According to PBEsol ΔSCF on r2SCAN geometries, Rh on Hf's site in monoclinic HfO2 in P21/c (charge -1, atom: O with 3 Hf at 2.06 to 2.11 Å, 2.8 Å from the defect) (remark: such values missed their lab check) has a ΔEB(O 1s) relative to the same site in the perfect lattice of -0.90 eV and an O 1s core-level binding energy shift relative to the average over O sites in the perfect crystal of -0.66 eV.
At the ωB97M-V//ωB97X-D3(BJ) level, the gas-phase dissociative ionization e⁻ + Mg(OMe)2 → Mg(OMe) + OCH3⁺ (rearranged) + 2 e⁻ (remark: not checked against measurements) shows a thermodynamic threshold energy at 0 K of 11.23 eV.
According to DFT (r2SCAN), an O atom (bonded to 1 In and 2 Ga; 3.69 Å from the defect) at an O vacancy holding two H (charge +2; as one H on metal and a hydroxyl; the missing O was bonded to 1 In, 1 Ga and 2 Zn; nearest metals Zn at 1.7 Å, Ga at 2.0 Å, Zn at 2.1 Å, In at 3.0 Å and Ga at 3.4 Å) in In-Ga-Zn oxide (amorphous, 3:1:2 metal atomic ratio) (remark: not checked against measurements; a learned potential made the glass; includes a lasting rearrangement of the glass; without the cell's charged background, about 0.2 eV higher per unit of positive charge; with the core hole its sign may differ) has an O 1s binding energy shift without final-state effects, relative to the O average in the defect-free film of 0.62 eV and a ΔEB(O 1s, initial state) with respect to the same site in the defect-free cell of 0.07 eV.
At the rev-vdW-DF2 level, cyclo[C(CH2CH3)CHCH(O)CHCH]* + O* → cyclo[C(CHCH3)CHCH(O)CHCH]* + OH* on Ru(10-11) (remark: this method missed its lab check) shows an activation energy relative to the separately adsorbed reactants of 1.24 eV.
According to PBEsol ΔSCF on HSE06 geometries, an O atom (bonded to 2 Si at 1.61 to 1.62 Å with an angle of 142°; 5.9 Å into the amorphous SiO2 from the interface) in a stack of interface model of orthorhombic HfO2(100) on a-SiO2 (remark: atoms' shifts narrowly missed their lab check; one small model of the interface; includes this model's interface dipole) has an O 1s core-level shift relative to the mean binding energy inside orthorhombic HfO2 of 1.95 eV, an initial-state part of the O 1s shift (relative to the mean line inside the orthorhombic HfO2) of 0.19 eV and a final-state (screening) part of the O 1s shift (relative to the mean line inside the orthorhombic HfO2) of 1.76 eV.
According to ωB97M-V/SMD//B3LYP-D4, the aqueous cleavage of the Si-Si bond of Si(OSiH3)(SiH3)2-SiH3 (a cluster model of silicon under its native oxide) by water (associative route in pure H₂O, 3 explicit waters in addition to the reactants) (remark: this method missed its lab check) has a free energy of the pre-reaction complex with respect to the isolated reactants at 25 °C of 25.3 kJ mol⁻¹, a ΔG‡(TS1) relative to separated reactants (Si–O formation + 2 H transfers, 25 °C) of 98.1 kJ mol⁻¹, a G(first intermediate, adduct) − G(separated reactants) at 25 °C of 97.9 kJ mol⁻¹, a Gibbs free energy of TS2 (Si–Si bond cleavage) relative to the separated reactants at 25 °C of 107.3 kJ mol⁻¹, a Gibbs free energy of the second intermediate (bond cleaved, new group on the central atom) relative to the separated reactants at 25 °C of 103.3 kJ mol⁻¹ and a Gibbs free energy of the product complex relative to the separated reactants at 25 °C of -70.9 kJ mol⁻¹.
At the r2SCAN-D4//ωB97X-D3(BJ) level, SiHCl2I → SiHCl2 + I (gas phase) (remark: not checked against measurements) shows a bond strength (BDE, 0 K) of 3.03 eV.
At the DFT-PBEsol level, polar orthorhombic (Pca21) ZrO2 with S on 6.25% of the anion sites (no external stress, supercell composition Zr32O60S4) (remark: not checked against measurements) shows a mean electronic dielectric constant of 6.08.